| Crystal | Case | Theory | Remark | Result |
|---|---|---|---|---|
| Al in place of one Nb atom 2.2 Å below the Nb(110) surface | - | RPBE on rescaled rev-vdW-DF2 geometries | the same calculation in rev-vdW-DF2 missed its lab check on pure metals | substitution energy (Al taken from solid Al, Nb returned to solid Nb) -0.44 eV; segregation energy (from the like site 4.6 Å deep, negative if this site is favored) 0.25 eV |
| substitutional Cl at the Mo site 2.3 Å below the Mo/Si-terminated (110) surface of tetragonal MoSi₂ | Cl relaxes off the site | BEEF-vdW on rescaled rev-vdW-DF2 geometries | the same calculation in rev-vdW-DF2 missed its lab check on pure metals; a host atom moved far off its site; metastable, as a structure with a displaced host atom lies over 1 eV lower | substitution energy (Cl taken from gaseous HCl minus ½ H2, Mo returned to solid Mo) 6.88 eV; segregation energy (from the like site 4.6 Å deep, negative if this site is favored) -0.38 eV |
| Ge-doped Mo(111) (one substitutional dopant, site 2.5 Å below the surface) | - | RPBE on rescaled rev-vdW-DF2 geometries | the same calculation in rev-vdW-DF2 missed its lab check on pure metals | substitution energy (Ge taken from solid Ge, Mo returned to solid Mo) 0.59 eV; segregation energy (from the like site 5.2 Å deep, negative if this site is favored) 0.12 eV |
| Sb in place of one Co atom 0.1 Å below the Co/Si-terminated CoSi(100) surface | Sb relaxes off the site | RPBE on rescaled rev-vdW-DF2 geometries | the same calculation in rev-vdW-DF2 missed its lab check on pure metals; the clean slab may be magnetic; metastable, as the impurity lies lower away from the site | substitution energy (Sb taken from gaseous SbH3 minus 3/2 H2, Co returned to ferromagnetic solid Co) -0.56 eV |
| N_Ru in RuAl(100) (Al-terminated, site depth 4.3 Å) | N relaxes off the site | rev-vdW-DF2 | this method missed its lab check on pure metals | substitution energy (N taken from gaseous NH3 minus 3/2 H2, Ru returned to solid Ru) 2.79 eV |
| Al_Si defect 2.6 Å beneath the Si-terminated MnP-type RhSi(011) surface | axes b < a < c | rev-vdW-DF2 | this method missed its lab check on pure metals | substitution energy (Al taken from solid Al, Si returned to solid Si) 0.10 eV; segregation energy (from the like site 4.2 Å deep, negative if this site is favored) -0.12 eV |
| La_Ta substitutional defect in amorphous TaN | mean over sites | PBEsol on r²SCAN geometries | not checked against measurements; a learned potential made the glass | substitution energy (against bulk La and bulk Ta) 1.05 eV |
| Ni/Si-terminated NiSi(111) with one Ni atom 0.5 Å below the surface replaced by As | axes b < a < c, As relaxes off the site | rev-vdW-DF2 | this method missed its lab check on pure metals | substitution energy (As taken from gaseous AsH3 minus 3/2 H2, Ni returned to ferromagnetic solid Ni) -0.12 eV |